Compound & Case & Theory & Remark & Theoretical tensile strength (peak normal stress) [GPa] \\
\hline
a perfect crystal of fcc Cu & pulled normal to (221) at 0 K with the lateral lattice held and no shear, in its smallest cell, which allows no slip & PBEsol & not checked against measurements & 24.2 \\